Simulation summary

Formula  Space group  Case  Theory  Remark  Result
Na3Ag3Sb2  R-3m  -  r2SCAN  -  mean atomic volume 25.8 A^3/atom
monoclinic Sr2SnSiO6  P2_1  -  r2SCAN  -  mean atomic volume 15.4 A^3/atom
AuAgBr6  P312  -  LDA  -  theoretical E_gap 0.00 eV
tetragonal CaLa2Cu  P4mm  -  r2SCAN  -  mean atomic volume 30.6 A^3/atom
cubic Rb2CaZnF6  Fm-3m  -  BEEF-vdW  -  mean atomic volume 17.0 A^3/atom
trigonal SrRuIrS6  P312  -  SevenNet-l3i5 (machine-learned potential)  without LO-TO splitting  highest Γ-point phonon frequency 359 cm⁻¹
tetragonal Mg3BN3  P4/mmm  [001] axis strained by +2%, remaining dimensions unchanged  PET-OMAD-S (machine-learned potential)  -  strain energy 3.452 meV per atom; stress along the uniaxial loading direction (positive for tension) 5.088 GPa
tetragonal Hf2Ge  I4/mcm  -  rev-vdW-DF2  -  min. optical phonon freq. at Γ (imag. as negative) 89.90 cm⁻¹
EuGe2-type BaSi2  -  under biaxial strain of +0.75% in the (0001) plane  HSEsol  -  density of states within about 0.2 eV of the Fermi energy 0.226 states/eV per atom; average electron speed at the Fermi level 6.250 10⁵ m/s; strain energy 1.289 meV per atom; mean in-plane stress (negative in compression) 1.103 GPa
cubic Ba2LuPO6  Fm-3m  -  vdW-DF2  -  mean atomic volume 13.6 A^3/atom
Au3Ag  Cmmm  -  MACE-MPA-0 (machine-learned potential)  -  mean atomic volume 18.0 A^3/atom
triclinic BaSbO3  P-1  -  LDA  doubtful  mh* (harmonic average over directions) 0.643 m₀
rhombohedral LaFAt2  R3m  -  HSE06+D3(BJ)  -  mean atomic volume 31.1 A^3/atom
Mg2LaZn3  P6/mmm  -  PBEsol  -  mean atomic volume 19.8 A^3/atom
Ca3ZnO4  Cmmm  -1.6% uniaxial strain along [001]  LDA  -  theoretical E_gap 3.16 eV
rhombohedral KRhSe2  R-3m  -  HSE06  without LO-TO splitting  highest Γ-point phonon frequency 248 cm⁻¹
Hf3TiO8  C2/m  -2.4% biaxial strain in the (001) plane  r2SCAN  -  longest O bond length in the first coordination shell 2.091 angstrom; out-of-plane strain normal to (001) 2.870 %
PoSe2  C2/m  -  PET-MAD-S 1.6+D3(BJ) (machine-learned potential)  without LO-TO splitting  highest Γ-point phonon frequency 167 cm⁻¹
orthorhombic Mg2AlNO2  Cmc2_1  -  r²SCAN+D3(BJ)  doubtful  mh* (harmonic average over directions) 4.584 m₀
BaGa2Se4  Cccm  -  PET-OMat-S (machine-learned potential)  -  E_form -1.09 eV per atom
triclinic In2Ga4NP4As  P1  -  HSE06  -  theoretical lowest direct bandgap 1.058 eV
trigonal Ge4S3Se3Te2  P3m1  -  rVV10  -  mass density 5.051 g/cc; avg. NN distance rNN 2.636 angstrom; lattice parameter a 3.605 angstrom; lattice parameter c 25.67 angstrom; average of the 6 shortest interatomic distances from the Ge site 2.699 angstrom
monoclinic VNO  P2_1/c  -  PET-OMAD-S (machine-learned potential)  -  mean atomic volume 8.8 A^3/atom
rhombohedral GeC  R-3m  +3% biaxial strain in (10-10), no Poisson relaxation  PBEsol  -  strain energy 26.90 meV per atom; mean in-plane stress (negative in compression) 11.13 GPa